(CH3Cl)2(Cl2) (C2/m)
functional: rev-vdW-DF2
density: 1.50 g/cm³
energy above competing phases: 175 meV/atom